DFT results

amorphous oxide with a metal composition of In:Ga:Zn = 1:2:1, In atom (bonded to 5 O at 2.08 to 2.27 Å), quenched structure 3, no defects | HSE06 on r²SCAN geometries (remark: such values missed their lab check, which had only other elements; a learned potential made the glass; the sign means little, as η is near 1) | ¹¹⁵In C_Q -117 MHz
amorphous Si3N4 with 4.3 NH2 and 4.3 NH per nm², reaction N-[C4H8O]* + Hf(OtBu)4 → N-Hf(OtBu)3* + [C4H8O]OtBu* (Hf(OtBu)4 = tetrakis(tert-butoxo)hafnium) at a full inhibitor layer of butanal (bound by butanal → C4H8O*; 0.9 per nm²), 1.16 nm² cell | ωB97M-V//r²SCAN+rVV10 (remark: not checked against measurements; a higher saddle may lie on the way; an unconfirmed saddle; its edge-sharing tetrahedra may be unusually reactive; one patch of a glass that a learned potential made; the slab has a lower form) | TS energy relative to separated reactants 1.04 eV
a-Ga-Zn-O (cation ratio Ga:Zn = 1:2), O atom (bonded to 3 Ga; 2.31 Å from the defect) at interstitial H (charge -1; as a hydroxyl; nearest metals Ga at 2.3 Å, Zn at 2.4 Å, Ga at 2.7 Å, Ga at 2.8 Å and Zn at 2.9 Å) | HSE06 on r²SCAN geometries (remark: such values missed their lab check; a learned potential made the glass; metals trap two of the electrons, and in HSE06 such forms are almost never as stable as charge +1) | C_Q (e²qQ/h) of ¹⁷O 5.53 MHz
gas-phase ion-pair formation e⁻ + SeH(iPr) → SeH⁻ + iPr⁺ + e⁻ | B2GP-PLYP-D3(BJ)//ωB97X-D3(BJ) (remark: not checked against measurements) | thermodynamic threshold energy at 0 K 7.79 eV
a-HfO2 (6.7 OH/nm²), surface Hf atom (bonded to 6 O, and to O of the adsorbate; 3.0 Å below the adsorbate-free surface's top heavy atom) beside intact adsorbed BuOH, adsorption density 0.84 nm⁻² | r²SCAN on r²SCAN+rVV10 geometries (remark: one small patch, and a learned potential made the glass) | ground-state q_Bader(Hf) 2.68 e | Hf Bader charge (core-hole state, incl. hole charge) 2.83 e
gas-phase dissociative ionization e⁻ + ZnCl(iPr-amd) → Zn(iPr-amd) + Cl⁺ + 2 e⁻, iPr-amd: N,N'-diisopropylacetamidinato | r²SCAN-D4//ωB97X-D3(BJ) (remark: not checked against measurements) | thermodynamic threshold energy at 0 K 17.69 eV
BN in No. 186, γ-line for a rigid shift of 1/3[-12-10] on the (10-10) plane, slip between the closely spaced atomic planes, d = 0.73 Å | r2SCAN | magnitude of the slip displacement vector 2.544 Å
aqueous reaction H3PO4 + Sn(OH)2(CH3)(OSn(OH)2(CH3)) → Sn(OH)3(CH3) + Sn(OH)2(CH3)(OP(O)(OH)2), 1 M in pure H2O, no dissociation, no explicit solvent waters | LC-ωPBE-D3(BJ)/SMD//B3LYP-D4 (remark: checked against only a few measurements) | G(products) − G(reactants) at 25 °C -30.4 kJ mol⁻¹